First-principles data

We ran BEEF-vdW on O replacing N (O_N) (site 2 of 2) in TaCrN (space group P31m) (sublattice concentration 1/9) and found that its density of states within about 0.4 eV of the Fermi level is 0.802 states/eV per atom.

We ran MS1 on neutral interstitial Cu (Cu_i) in MgZrSi2O7 (space group C2) (33-atom cell, μ_i = μ_i(pure element)) (remark: doubtful: it includes the strain energy of another functional's geometry) and found that its formation energy is 4.76 eV.

When the (110) surface of Ta4Ru5Zn (space group P4/mmm) (8.9 Å film) is calculated with r²SCAN (remark: doubtful), the density of states within about 0.2 eV of the Fermi level is 0.525 states/eV per atom.

We ran r²SCAN+D3(BJ)-ATM on HfZrS2Se2 (space group P21/m) and found that its formation energy is -1.72 eV/atom.

We ran MS1 on a neutral Ca vacancy (V_Ca) in SrCaBi6 (space group P4/mmm) (32-atom cell, μ_i = μ_i(pure element)) (remark: doubtful: it includes the strain energy of another functional's geometry) and found that its formation energy is 2.03 eV.

We ran N12 on Y replacing Zr (Y_Zr) in Zr2PdNi3In2 (space group P-4m2) (sublattice concentration 1/8) and found that its density of states within about 0.4 eV of the Fermi level is 0.699 states/eV per atom.

We ran GW (G0W0 from r²SCAN) on Hg2Zn2S3Se (space group Pm) and found that its computed widest gap near the Fermi level is 1.037 eV and its computed gap between filled and empty levels is 1.037 eV.

We ran HISS on BiSb2GaTe6 (space group Cm) (remark: doubtful: the average over energy may be far from the value at the Fermi level itself, and can even change the other way) and found that its density of states within about 0.4 eV of the Fermi level is 0.144 states/eV per atom.

When a (110) slab of Ru3B (space group Cmcm) (t_film = 8.0 Å) is calculated with r²SCAN+D3(BJ)-ATM+SOC (remark: doubtful: it includes the strain energy of another functional's geometry), the surface energy is 3.78 J/m2.

When a (0001) slab of MgAg3 (t ≈ 7 Å, outermost Ag atoms replaced with Zn) is calculated with HSE06, the work function is 4.23 eV.

When Ti6TaIn5 (space group Cmmm) is calculated with r²SCAN, the density of states within about 0.4 eV of the Fermi level is 0.865 states/eV per atom.

We ran PET-MAD-S 1.6 (machine-learned potential) on a neutral Sc vacancy (V_Sc) (9-fold site) in Sc3IrGa3 (space group C2/m) (42-atom cell, μ_i = μ_i(pure element)) and found that its formation energy is 3.45 eV.

When Si replacing Mo (Si_Mo) in cubic perovskite BaMoO3 (space group Pm-3m) (sublattice concentration 1/8) is calculated with rev-vdW-DF2, the density of states within about 0.4 eV of the Fermi level is 0.376 states/eV per atom.

We ran N12 on Hf2Ti2Cr3N7 (space group R3m) (remark: doubtful: it includes the strain energy of another functional's geometry) and found that its formation energy is -1.07 eV/atom.

We ran r²SCAN on a (100) slab of Nb3Al2 (space group P4/mbm) (t_film = 17.4 Å) and found that its work function is 4.19 eV.

We ran HSE06 on a (101) slab of ScV4Ru5 (space group P4/mmm) (t_film = 11.8 Å) and found that its computed band gap is 0.00 eV.